DFT results

rhombohedral Ti3Nb2Al2C3 [R3m]
functional: PET-MAD-S 1.6 (machine-learned potential)
formation energy: -0.82 eV/atom

IrNi6Cu5 [Immm]
functional: PET-OMat-S (machine-learned potential)
formation energy: 0.04 eV/atom

IrZn2Ge [P63/mmc]
functional: GGA-PBEsol
formation energy: -0.24 eV/atom

monoclinic Ca2Sc2AlSe6 [C2/m]
functional: AM05
remark: doubtful: it includes the strain energy of another functional's geometry
formation energy: -1.56 eV/atom

tetragonal Ba2IrAuGe [P4/nmm]
functional: GGA-PBEsol
formation energy: -0.55 eV/atom

HfZr2CN2 [I4/mmm]
functional: PET-OMAD-S (machine-learned potential)
formation energy: -1.69 eV/atom

YScCu2O4 [P-3m1]
functional: optPBE-vdW
remark: doubtful: it includes the strain energy of another functional's geometry
formation energy: -2.57 eV/atom

monoclinic OsSbTe [P2_1/c]
functional: PET-OMat-S (machine-learned potential)
formation energy: -0.10 eV/atom

tetragonal Nb2Au12ZnNi [I4/mmm]
functional: r²SCAN
formation energy: 0.08 eV/atom

orthorhombic PtSnSe [Pca2_1]
functional: PET-OMat-S (machine-learned potential)
formation energy: -0.56 eV/atom

PbBi2TeSe3 [P2/m]
functional: r2SCAN+rVV10
formation energy: -0.47 eV/atom

kyanite (Al2SiO5) [P-1]
functional: SCAN
remark: doubtful: it includes the strain energy of another functional's geometry
formation energy: -3.31 eV/atom
expt.: formation enthalpy -2594.3 kJ/mol (kyanite, 298 K)